Calculated properties

At the WC level, ZrSi (space group F-43m) (at 12 GPa) shows a mean Fermi speed of 2.639 10⁵ m/s. According to PBEsol+SOC, Cu3Au-type Ag3Au (remark: doubtful) has a mean Fermi speed of 9.825 10⁵ m/s.